Simulation summary

Pt₉Sc₂Zn (P4/mmm, tetragonal) by r²SCAN -> heat of formation -0.87 eV atom⁻¹
AgF₆Rb₂Rh (Fm3̄m, cubic) by r²SCAN -> heat of formation -2.27 eV atom⁻¹
B₂BiMnO₆ (P1̄, triclinic) by r²SCAN+U -> heat of formation -2.20 eV atom⁻¹
LiTlHgF4 (P21/m) by r²SCAN+rVV10 -> heat of formation -2.13 eV atom⁻¹
MgSnZr (P4/nmm, tetragonal) by r²SCAN -> heat of formation -0.36 eV atom⁻¹
GaPdSm (Pnma, orthorhombic) by r²SCAN -> heat of formation -0.92 eV atom⁻¹
Na2Cu3O4 (C2/m) by r²SCAN -> heat of formation -1.03 eV atom⁻¹
Cd₂H₂Mg₂O₅ (P3̄m1, trigonal) by r²SCAN+rVV10 -> heat of formation -1.86 eV atom⁻¹
C₄H₆MnN₆O₃ (P2₁/c, monoclinic) by r²SCAN+rVV10 -> heat of formation -0.39 eV atom⁻¹
C₄H₄CoN₂O₆V₂ (C2/c, monoclinic) by r²SCAN+rVV10 -> heat of formation -1.08 eV atom⁻¹
Ba₄Cd₃Gd₂S₁₀ (Cmc2₁, orthorhombic) by r²SCAN+rVV10 -> heat of formation -1.94 eV atom⁻¹
Br₃ClF₂Tl₆ (C2/m, monoclinic) by r²SCAN+rVV10 -> heat of formation -1.25 eV atom⁻¹
IrSc₆Zn₃ (P2₁/m, monoclinic) by r²SCAN -> heat of formation -0.47 eV atom⁻¹
AlSeY₂ (Cmcm, orthorhombic) by r²SCAN -> heat of formation -1.30 eV atom⁻¹
TbTiGe (I4/mmm) by r²SCAN -> heat of formation -0.81 eV atom⁻¹
Ba2PtHfO6 (Fm-3m) by r²SCAN -> heat of formation -2.70 eV atom⁻¹